Computed values

crystal	space group	case	theory	remark	result
pristine Rh(111)	-	surface Rh atom (bonded to 9 Rh, and to Cl of the adsorbate; 0.1 Å above the adsorbate-free surface's top heavy atom; one of 4 alike) beside intact adsorbed MoCl5, coverage 1.01 per nm²	r2SCAN on r2SCAN+rVV10 geometries	includes a rearrangement of the slab	Bader charge on Rh in the ground state 0.06 e; QTAIM charge of Rh in the presence of the core hole, including the hole's charge -0.06 e
excess Rh atom in non-crystalline TeO2	-	charge +1, mean over cells	r2SCAN meta-GGA	a learned potential made the glass	Bader net charge q_B of Rh at the top of the migration barrier 0.54 e; total magnetic moment at the transition state of migration 0.0 μB; NN distance of Rh (migration transition state, TS) 2.02 Å; elastic strain energy of the glass network at the migration transition state 2.37 eV
TiSi	Pnma, orthorhombic	Rh_i migration, axes b < c < a	r2SCAN meta-GGA	-	Q_Bader(Rh), lowest-energy state -1.52 e; magnetic moment of Rh in the lowest-energy state 0 μB; ΔV_rel (ground state) 22.6 Å³; shortest Rh-Si distance in the lowest-energy state 2.33 Å; shortest Rh-Ti distance in the lowest-energy state 2.34 Å
NbN	P-6m2, hexagonal	Rh_i migration	r2SCAN meta-GGA	-	Q_B(Rh, TS) from Bader charge analysis -0.55 e; Rh magnetic moment at the saddle point 0 μB; relaxation volume ΔV_rel at the transition state 23.6 Å³; shortest Rh-N interatomic distance at the saddle point 1.99 Å; shortest Rh-Nb interatomic distance at the saddle point 2.21 Å